Computed values

Crystal, System, Theory, Remark, Result
a parallel bilayer of WS2 sliding from AbA BcB to AbA CaC stacking, "under a vertical pressure of 4 GPa, sites lettered from the bottom, anions in capitals", r2SCAN+rVV10, not checked against measurements, lattice constant (fixed at the lone layer's) 3.173 Å; change in the electrostatic potential step (vacuum above minus below) 209.6 mV; switchable 2D polarization (half the magnitude of the change in the vertical dipole per area) 0.928 pC/m; sliding barrier 34.74 meV per unit cell; sliding barrier per area 3.984 meV/Å²; peak interlayer shear stress 1090 MPa
gas-phase dissociation Fe(dmbd)⁻ → Fe⁻ + dmbd, "dmbd: 2,3-dimethylbutadiene", ωB97M-V//ωB97X-D3(BJ), not checked against measurements; a ground state's spin is unsure; the ion may have a lower form, dissociation energy at 0 K 1.03 eV
gas-phase dissociation Cu(OH)(Me-amd)⁺ → Cu(Me-amd)⁺ + OH, "Me-amd: N,N'-dimethylacetamidinato", ωB97M-V//ωB97X-D3(BJ), not checked against measurements; a ground state's spin is unsure, dissociation energy at 0 K 2.47 eV
polar orthorhombic (Pca21) Hf0.5Zr0.5O2 with Ga on 3.12% of the cation sites and Ta on 3.12% of the cation sites, "stress-free, one quasi-random Hf15Zr15GaTaO64 cell", r2SCAN+rVV10, -, mean Bader charge of Ga 2.02 e; mean Bader charge of Hf 2.73 e; mean Bader charge of Zr 2.69 e; mean Bader charge of Ta 3.04 e; mean Bader charge of O -1.35 e